First-principles data

half-Heusler NbCoGe
functional: HSE06
bulk modulus: 206 GPa

Sr3Ga4 in Immm
functional: PET-OMat-S (machine-learned potential)
bulk modulus: 31 GPa

MgV2Se4 in C2/m
functional: PET-OMat-S (machine-learned potential)
bulk modulus: 52 GPa

ordered Mg2Si0.75Ge0.25O4 in Pm
functional: SevenNet-0 (machine-learned potential)
bulk modulus: 113 GPa

ordered Sr2PCl0.5Br0.5 in P2/m
functional: r2SCAN
bulk modulus: 33 GPa

CsRb3Gd4Se8 in R-3m
functional: PBEsol
bulk modulus: 38 GPa

CaMg5Cu2 in Immm
functional: PET-OMat-S (machine-learned potential)
bulk modulus: 40 GPa

ScHfTaO6 in P42nm
functional: PBEsol
bulk modulus: 213 GPa

Nb3Si2 in P4/mbm
functional: PBEsol
bulk modulus: 206 GPa

Ba3As2O2Se6 in P-3m1
functional: r2SCAN
bulk modulus: 29 GPa

ordered Ni5Si0.5Ge0.5 in P-1
functional: SevenNet-l3i5 (machine-learned potential)
bulk modulus: 206 GPa

Nb4Cr2RuPd in Pm
functional: PET-OMat-S (machine-learned potential)
bulk modulus: 202 GPa

Si11Ge in C2
functional: r2SCAN
bulk modulus: 83 GPa

ZrIrAs in P-6m2
functional: PBEsol
bulk modulus: 198 GPa

TaCo5 in Cmmm
functional: PBEsol
bulk modulus: 247 GPa

InSnSe3 in P-31m
functional: rVV10
bulk modulus: 30 GPa

ordered AgAl0.75Ga0.25Se2 in P1
functional: PET-OMAD-S (machine-learned potential)
bulk modulus: 57 GPa

Pd4AgAu2 in C2/c
functional: PET-OMAD-S (machine-learned potential)
bulk modulus: 169 GPa

ordered ZrS1.25Se0.25Te0.5 in Pm
functional: rVV10
bulk modulus: 29 GPa

Rb2KCoH6 in Fm-3m
functional: PBEsol
bulk modulus: 27 GPa

KAgO2 in Cmcm
functional: r2SCAN
bulk modulus: 36 GPa

HfGaAl in P4/nmm
functional: LDA
bulk modulus: 126 GPa

MgSc5Pt4 in P4/mmm
functional: PBEsol
bulk modulus: 93 GPa

Sc6AlGaO in F-43m
functional: SevenNet-0 (machine-learned potential)
bulk modulus: 110 GPa